DFT results

Calculations on a neutral Ge vacancy (site 3 of 3) in La2Pt3InGe4 (P-4m2) (30-atom cell) with r2SCAN+D3(BJ)-ATM+SOC yield an average DOS within approximately ±0.4 eV of the Fermi level of 0.380 states/eV per atom.
With r2SCAN+rVV10, we obtain for a Ni-for-Ag substitution (site 2 of 5) in orthorhombic Ag5CuSn2 (Fmm2) (sublattice concentration 1/20) an average DOS within approximately ±0.4 eV of the Fermi level of 0.295 states/eV per atom.